Calculated properties

[CCSD(T)//ωB97X-D3(BJ)] gaseous WI6, name: tungsten hexaiodide (remark: not checked against measurements; the neutral has a lower form; probably a little low, as the bonds to iodine come out too short): vertical first electron affinity = 3.94 eV
[r²SCAN] amorphous InGaO_x (In/Ga = 1/2), Ga atom (with a share of the trapped electrons; neighbours O at 1.87, 1.99 and 2.07 Å; nearest metal In at 2.62 Å; 1.78 Å from the defect) at an O vacancy holding one H (charge -1; as H on metal; the missing O was bonded to 2 In and 1 Ga; nearest metals In at 1.6 Å, Ga at 1.8 Å, In at 2.5 Å, Ga at 3.1 Å and Ga at 3.3 Å) (remark: a learned potential made the glass; metals trap two of the electrons, and in HSE06 such forms are almost never as stable as charge +1): number of s electrons gained within the atom's sphere on introducing the defect = 0.16
[harmonic transition-state theory on rev-vdW-DF2] reaction Al(Me-amd)I* → AlI* + Me-amd* on Al-terminated Ni2Al3(10-11), Me-amd: N,N'-dimethylacetamidinate (remark: this method missed its lab check on barriers): log10 k_fwd (s⁻¹) at 200 °C = 5.8, log10 k_fwd (s⁻¹) at 300 °C = 7.3, log10 k_fwd (s⁻¹) at 400 °C = 8.3, lg(k_rev/s⁻¹) at 300 °C, site-normalised, unit coverages = 6.1
[LAK with a full core hole on r2SCAN geometries] amorphous InGaO_x (In/Ga = 1/1), O atom (neighbours In at 2.06 Å (which has 5 O), In at 2.06 Å (5 O), In at 2.11 Å (6 O); 2.77 Å from the defect) at an O vacancy (charge 0; the missing O was bonded to 3 In and 1 Ga; nearest metals Ga at 1.5 Å, In at 2.0 Å, In at 2.4 Å, In at 2.5 Å and Ga at 3.5 Å) (remark: such values missed their lab check; a learned potential made the glass): shift in the O K-edge absorption threshold with respect to the same atom without the defect = 0.00 eV, O K-edge XANES centroid shift (same atom, with defect minus without) = -0.04 eV
[LAK on r2SCAN geometries] amorphous In-Zn oxide (In:Zn = 5:1), In atom (bonded to 6 O; 3.24 Å from the defect) at an O vacancy holding one H (charge +1; as H on metal; the missing O was bonded to 1 In and 2 Zn; nearest metals Zn at 1.8 Å, Zn at 1.9 Å, In at 2.0 Å, In at 3.2 Å and In at 3.7 Å) (remark: such values missed their lab check, which had only other elements; a learned potential made the glass): indium-115 quadrupolar coupling C_Q = -216 MHz
[TASK] S_O near the a-Al2O3/monolayer MoS2 interface, 6.6 Å into the amorphous Al2O3 from interface 1, at a site bonded to 3 Al (remark: one site in one model; includes a wider rearrangement of the stack; the same calculation in HSE06 missed its lab check): ε(+2/0) − E_VBM (monolayer MoS2) = 0.35 eV
[r²SCAN] α-aluminium oxide [R-3c, no. 167], Hf_Al-C_O, in its lowest form at each charge (remark: not checked against measurements): trace of the relaxation volume tensor for q = +1, EF at the VBM = 15.0 Å^3, V_rel (q = +1, EF = CBM) = 23.0 Å^3, biaxial strain coefficient of the formation energy ((001) plane, tensile strain positive) in charge state +1, Fermi energy at the valence-band maximum = -369 meV/%, minimum ∂E_form/∂ε over orientations, uniaxial tension along [100] with lateral relaxation, charge state +1, Fermi level at Ev = -144 meV/%, max. dE_f/dε over orientations (uniaxial stress ∥ [100], tensile ε > 0, q = +1, EF = E_VBM) = -118 meV/%
[r²SCAN] IrO2 (iridium(IV) oxide) [P4_2/mnm, no. 136], Li diffusion via vacancies, on Ir's site, paired with a vacancy of Ir (remark: a structure wasn't relaxed in its final electronic state): Bader charge of Li in the lowest-energy configuration = 0.90 e, m_Li, lowest-energy state = 0 μ_B, relaxation volume Ω_rel of the lowest-energy state = -6.5 Å^3, closest Li-O contact in the lowest-energy structure = 2.01 angstrom
[GGA-PBEsol] VC (vanadium(IV) carbide) [Fm-3m, no. 225], in tension along [111], other stresses relaxed (remark: past the first instability in r2SCAN): true stress at 10% elongation = 44.1 GPa, true stress at 12.5% elongation = 52.8 GPa, true stress at 15% elongation = 60.2 GPa, true stress at 17.5% elongation = 65.6 GPa, true stress at 20% elongation = 69.1 GPa, true stress at 22.5% elongation = 72.0 GPa
[HSE06 ΔSCF on r2SCAN geometries] bixbyite indium sesquioxide [Ia-3, no. 206], Si_In-Ga_In, charge +1, on the In site with 6 O at 2.13 to 2.23 Å, atom: O with 1 Si at 1.69 Å and 3 In at 2.37 to 2.50 Å, 1.7 Å from the defect (remark: such values missed their lab check): change in oxygen 1s binding energy from its perfect-crystal value = 0.80 eV
[r²SCAN] amorphous indium gallium zinc oxide with an atomic ratio of In:Ga:Zn = 3:1:1, O atom (bonded to 2 In and 1 Ga; 2.90 Å from the defect) at an O vacancy holding two H (charge +2; as one H on metal and a hydroxyl; the missing O was bonded to 2 In and 1 Ga; nearest metals Ga at 1.7 Å, In at 2.3 Å, In at 2.9 Å, In at 3.3 Å and Zn at 3.4 Å) (remark: not checked against measurements; a learned potential made the glass; includes a lasting rearrangement of the glass; without the cell's charged background, about 0.2 eV higher per unit of positive charge; with the core hole its sign may differ): O 1s XPS binding energy shift (initial-state approximation) referenced to the mean of all O sites in the defect-free film = 0.32 eV, O 1s BE shift (initial state only, same atom, defective minus pristine) = 0.24 eV
[r2SCAN+rVV10] otherwise clean (110)-oriented InP surface, reaction AsH3(g) + CH3* → AsH2* + CH4(g) (exchange with a surface group; the molecule's H atom bonds to the surface group's C atom, and the rest of the molecule stays on the surface) at a surface In atom, a neighbouring P bears H, 1.47 nm² cell: ZPE shift of the forward reaction barrier, from the adsorbed state = -0.07 eV, ΔZPE of the transition state relative to the separated reactants = -0.02 eV, change in zero-point energy on adsorption, before reaction = 0.05 eV, change in zero-point energy from the separated reactants to the separated products = 0.07 eV
[r2SCAN+rVV10] WO3 (amorphous), one H2 molecule, at one cell's lowest site, centred 2.89 Å from the nearest atom of the undisturbed glass, closest contact H to O 2.65 Å, at rest (remark: a learned potential made the glass; its cells are open ones, with large voids): Bader charge q_mol of the molecule = 0.01 e, length of the intramolecular bond (r_intra) = 0.747 angstrom, Δr_max of the host atoms = 0.05 angstrom, host strain energy = 0.01 eV
[optB88-vdW//rev-vdW-DF2] the reaction Pt(CH2CHCH2)* + O* → Pt(CH2CCH2)* + OH* on Pt(111) (remark: the same calculation in rev-vdW-DF2 missed its lab check): barrier height from the separately adsorbed reactants = 1.45 eV
[r2SCAN+rVV10] amorphous Si2N2O terminated with 1.7 NH2, 3.4 OH and 3.4 NH groups per nm², etch step (*NH)2(*O)Si(OH) + HCl(g) → (*NH)2SiCl(OH) + *OH (HCl breaking the Si-O back bond), at the Si that starts bonded to O at 1.62, O at 1.66, N at 1.70 and N at 1.73 Å, whose 1.66 Å bond breaks, 1.18 nm² cell (remark: one patch of a glass that a learned potential made; one site of one small amorphous model; the saddle covers only a later part of the step; the surface is metastable, as it has a lower form): theoretical transition-state bandgap of the thin slab with surface states = 4.30 eV
[r²SCAN] amorphous indium gallium zinc oxide with an atomic ratio of In:Ga:Zn = 3:2:1, Zn atom (bonded to 5 O; 3.55 Å from the defect) at an O vacancy (charge 0; the missing O was bonded to 1 In and 2 Ga; nearest metals Ga at 1.5 Å, Ga at 1.7 Å, In at 2.7 Å, Ga at 3.3 Å and Zn at 3.6 Å) (remark: not checked against measurements; a learned potential made the glass; with the core hole its sign may differ): Zn 1s XPS binding energy shift (initial-state approximation) referenced to the mean of all Zn sites in the defect-free film = 0.26 eV, Zn 1s BE shift (initial state only, same atom, defective minus pristine) = 0.08 eV
[HSE06 on r2SCAN geometries] SiC (carborundum) [P6_3mc, no. 186], substitutional B on the Si site at the Si-core 90° Shockley partial in the basal plane, 4H polytype, Burgers vector 1/3⟨1-100⟩, line along ⟨11-20⟩, glide plane (0001), core structure: glide set, with the single-period reconstruction, one defect per 12.3 Å of line (remark: not checked against measurements): stable q (core site, EF − EV = Eg/2) = 0.00 e, most stable charge state in the bulk with the Fermi level at mid-gap = -1 e, core-site defect level (+1/0) above bulk Ev = 1.55 eV, core-site defect level (0/-1) above bulk Ev = 1.93 eV, charge transition level ε(0/-1) in the bulk, relative to the VBM = 0.15 eV
[DLPNO-CCSD(T)/CBS//B3LYP-D4 plus ωB97M-V/SMD solvation] reaction of aqueous HF2⁻ with SiH(SiH3)2-Cl (a cluster model of Si after halogen etching) that breaks the Si-Cl bond, 3 further explicit waters, etchant at 1 mol/L, associative path (remark: this method missed its lab check; rough, as its top isn't a saddle): Δ‡G at 25 °C (greatest increase from the reactants or any preceding local minimum) = 31.9 kJ mol⁻¹, log10 of the per-bond transition state theory rate in s⁻¹ at 25 °C in 1 M etchant = 7.2
[r²SCAN] CoSi2 (cobalt disilicide) [Fm-3m, no. 225], Y_Si, rich limits set by the pure elements or spontaneous vacancies, ignoring other compounds (remark: not checked against measurements): defect formation energy of dissolved Y, Co-rich chemical potentials, bulk Y reference = 1.62 eV, defect formation energy of dissolved Y, Si-rich chemical potentials, bulk Y reference = 2.24 eV
[harmonic transition-state theory on r2SCAN+rVV10//rev-vdW-DF2] splitting of adsorbed O2 into 2 adsorbed oxygen atoms on the ruthenium (0001) surface carrying 5.9 CO species per square nanometer, 1.02 nm² cell (remark: the same calculation in rev-vdW-DF2 missed its lab check on clean surfaces' barriers; no saddle, as the path falls straight to the products): lg(k_rev/s⁻¹) at 300 °C, site-normalised, unit coverages = -20.6
[r²SCAN] Ta2N (tantalum heminitride) [P-31m, no. 162], Cr diffusion via vacancies, on Ta's site, paired with a vacancy of Ta (remark: this method missed its lab check): Ea for diffusion at constant cv = 2.97 eV
[DD-PBE0 on HSE06 geometries] MgO (magnesium monoxide) [Fm-3m, no. 225], N_O-F_O, charge +1, spin 1/2, about C2 symmetry, nucleus: Mg with 4 O at 2.02 to 2.10 Å, 1 N at 2.10 Å and 1 F at 2.25 Å, 2.1 Å from the atom with the most spin, mean of 2 alike (remark: the sign means little, as η is near 1): magnesium-25 quadrupole coupling constant eQV_zz/h = 8.50 MHz
[harmonic transition-state theory on rev-vdW-DF2] the reaction H2* → 2 H* on Si-terminated tetragonal WSi2(112) precovered with 12.1 O per nm², 1.24 nm² cell (remark: this method missed its lab check on clean surfaces' barriers; the surface itself rearranges; the barrier may be too high, as the path starts above the reactants' lowest state; the layer rearranges into a higher form than its reference, and a lower one may exist; may include a further rebuilding of the surface): log10 k_fwd (s⁻¹) at 200 °C = 1.4, log10 k_fwd (s⁻¹) at 300 °C = 3.0, log10 k_fwd (s⁻¹) at 400 °C = 4.0
[HSE] an O vacancy with added N near the interface of amorphous Al2O3 on amorphous InGaZnO4, 0.6 Å into the amorphous Al2O3 from interface 1 (remark: one site in one model; the passivant doesn't stay bonded at the defect; includes a wider rearrangement of the stack; its depth differs with its charge; this method missed its lab check): thermodynamic charge-state transition energy (+4/-1) measured from the valence band top of amorphous InGaZnO4 = 1.94 eV